Within DFT (LDA), trigonal GaIn2SeTe2 (P-3m1, trigonal) (-1.5% biaxial strain in the (11-20) plane) is found to have a strain energy Es of 3.464 meV atom⁻¹ and a mean in-plane stress (negative in compression) of -1.354 GPa.